Compound; Space group; System; Theory; Hole effective mass (harmonic mean over directions) [m_e]
MoSe2; -; sheet; DFT-PBEsol; 0.643
PbZrO2Se; P4/mmm; at 3 GPa; DFT-PBE; 0.181